Crystal  Space group  System  Functional  Remark  Result
free-standing (011) slab of polar orthorhombic (Pca21) Hf$_{0.5}$Zr$_{0.5}$O$_2$ with 8 cation layers  -  c-axis polar, Hf and Zr planes alternating, in-plane biaxial strain of -1.5%, 1 × (OH⁻ on +P, H⁺ on −P) per 36 Å² cell  r2SCAN on r2SCAN+rVV10 geometries  not checked against measurements; the bare film is only metastable  ΔE per surface charge pair added by H$_2$O uptake, vs. the bare slab (negative if favorable) -3.107 eV
monoclinic InGaZnO$_4$  No. 10  gallium-site rhenium (Re$_{\mathrm{Ga}}$), Ga and Zn ordered in rows, charge +1, spin 3/2, about C1 symmetry, nucleus: Ga with 5 O at 1.85 to 2.21 Å, 3.5 Å from the atom with the most spin  r2SCAN on HSE06 geometries  -  nuclear quadrupole coupling constant (NQCC) of gallium-69 12.8 MHz; spin density integrated over the atom's Voronoi cell 0.022 electrons
loss of one H atom from adsorbed CH$_3$CH$_2$CH$_2$N(CH$_3$)CH$_3$ to the surface, forming CH$_3$CHCH$_2$N(CH$_3$)CH$_3$* and H*, on Al-terminated Ni$_2$Al$_3$(10-11)  -  -  r2SCAN+rVV10//rev-vdW-DF2  the same calculation in rev-vdW-DF2 missed its lab check  activation energy (E$_a$) relative to the adsorbed reactant state 1.03 eV; E$_a$,app (from the gas-phase reactant) -0.20 eV
GaAs  -  beryllium diffusing interstitially, path: the lowest for long-range travel, charge +2  PBEsol  the same calculation in r2SCAN missed its lab check  lowest eigenvalue of the saddle-point elastic dipole tensor relative to the orientation-averaged ground state (positive for lattice expansion) -1.8 eV; intermediate principal value of the saddle-point elastic dipole tensor relative to the orientation-averaged ground state (positive = expansive) -1.7 eV; maximum eigenvalue of the elastic dipole difference P$_{saddle}$ − ⟨P$_{gs}$⟩, with ⟨ ⟩ the average over orientations (positive = expansive) 1.7 eV